BaAu4Al4 (No. 87) was studied in r2SCAN meta-GGA, where its bulk modulus equals 90 GPa.
ZnSb2 (No. 98) was studied in r2SCAN+rVV10, where its bulk modulus equals 42 GPa.
Cr2Pt2AlGe (P-6m2) was studied in r2SCAN meta-GGA, where its bulk modulus equals 157 GPa.
Within r2SCAN meta-GGA, Ti6Sn2O (No. 139) is found to have a bulk modulus of 132 GPa.
Ti5Al2CN2 (No. 160) was studied in r2SCAN meta-GGA, where its bulk modulus equals 174 GPa.
MnTiO3 (manganese titanate) (No. 161) was studied in r2SCAN+U, where its bulk modulus equals 172 GPa. In the lab, MnTiO3 (R3c) shows a bulk modulus of 158 GPa (LiNbO3 type, MnTiO3 II).
Within r2SCAN meta-GGA, Ni3In7 (Im-3m) is found to have a bulk modulus of 88 GPa.
Within r2SCAN meta-GGA, Ir2NbAl (No. 123) is found to have a bulk modulus of 266 GPa.